Calculated properties

Q: What does r²SCAN give for LaSeF (P-6m2) (at 600 K)?
A: The lattice thermal conductivity (κl) along [100] is 3.4 W m-1 K-1, the b-direction phonon thermal conductivity kph is 3.4 W m-1 K-1 and the c-axis lattice thermal conductivity is 3.1 W m-1 K-1.

Q: What does r²SCAN give for PtScLiGe (F-43m)?
A: The heat of formation is -1.0 eV atom⁻¹.

Task: estimate the r²SCAN result for monoclinic WCaSr2O6 (at 600 K).
Answer: cubic force at classical thermal amplitudes (% of harmonic) 23, four-phonon percentage of the total scattering rate of heat-carrying phonons 19 and wave-like tunneling share of κL in percent 37

Task: estimate the r2SCAN+U result for orthorhombic MnDyO3 (at 300 K).
Answer: κL along a in a single 100 nm grain 3.4 W m-1 K-1, intragrain lattice thermal conductivity along b for a grain size of 100 nm 4.8 W m-1 K-1 and c-axis lattice thermal conductivity of a single 100 nm grain 3.7 W m-1 K-1

Q: What does r²SCAN give for gamma-BeLi2SiO4 (remark: signs depend on the cell's orientation)?
A: The ionic contribution to the electro-optic coefficient r63 is -0.08 pm/V, the ionic contribution to the electro-optic coefficient r52 is -0.08 pm/V and the ionic contribution to the electro-optic coefficient r41 is 0.02 pm/V.

Q: What does HSE06+SOC give for holes in Sc2BaSi3O10 (P21/m) (remark: The holes are so heavy that they may hop rather than move in bands, which the calculation assumes)?
A: The absolute Seebeck coefficient S(T = 300 K) at doping level N = 1e+18 cm⁻³ is 701 μV K⁻¹, the absolute Seebeck coefficient S(T = 300 K) at doping level N = 1e+19 cm⁻³ is 503 μV K⁻¹, the absolute Seebeck coefficient S(T = 300 K) at doping level N = 1e+20 cm⁻³ is 307 μV K⁻¹ and the absolute Seebeck coefficient S(T = 300 K) at doping level N = 1e+21 cm⁻³ is 125 μV K⁻¹.

Task: estimate the r2SCAN+rVV10 and r2SCAN result for MgCd7Te8 (F-43m).
Answer: main Raman peak position 141 cm⁻¹, area % of the strongest Raman peak 49, Raman efficiency (strongest line) 92 ×10⁻⁹ per cm per sr, Raman efficiency summed over all modes 190 ×10⁻⁹ per cm per sr and mean optical dielectric constant 7.08

Q: What does r2SCAN+SOC give for electrons in Ca6Ge2NF (Fm-3m) (remark: The undoped crystal's own electrons and holes change the coefficient by 10 μV/K or more up to 10¹⁸ per cm³ at 600 K and up to 10¹⁹ at 900 K, and the second set's often at heavier doping and lower temperature too. Those values hang on the gap, and on giving electrons and holes the same relaxation time. r2SCAN usually makes a gap too narrow. HSE06 gives these bands a gap of 0.66 eV)?
A: The absolute Seebeck coefficient S(T = 300 K) at doping level N = 1e+18 cm⁻³ is -354 μV K⁻¹, the absolute Seebeck coefficient S(T = 300 K) at doping level N = 1e+19 cm⁻³ is -173 μV K⁻¹ and the absolute Seebeck coefficient S(T = 300 K) at doping level N = 1e+20 cm⁻³ is -60 μV K⁻¹.